| crystal | space group | theory | remark | excess enthalpy over a mechanical mixture of Fm3̄m Tl₂SnCl₆ and Fm3̄m Cs₂SnCl₆ [meV atom⁻¹] |
|---|---|---|---|---|
| SnTlCsCl₆ | F4̄3m, No. 216 | PET-OMAD-S (machine-learned potential) | doubtful: the cell and its end members may not have kept one structure | 5.518 |
| Sn₂TlCs₃Cl₁₂ | P4̄m2, No. 115 | HSEsol | doubtful: it includes the strain energy of another functional's geometry | 2.597 |